Computed values

AlS (P6₃/mmc) by AMSET without the carriers' screening of phonons (r²SCAN's bands fitted to HSE06's, with spin-orbit coupling) → electron mobility at 600 K (AMSET) 36 cm²/(V s), maximum n-type power factor at 600 K (AMSET) 15.8 μW/(cm K²), thermoelectric power from AMSET for 10¹⁹ electrons/cm³ at 600 K -397 μV K⁻¹, maximum figure of merit zT under electron doping at 600 K using an assumed lattice thermal conductivity 0.63, μe (AMSET, 600 K, second-best axis) 39 cm²/(V s), Fröhlich scattering rate for electrons in the pristine material at 600 K 78.9 per ps